Calculated properties

Bi₂La₆Zn(101̄0) (space group P6̄2m, No. 189), film thickness 15.0 Å / HISS / WF 2.74 eV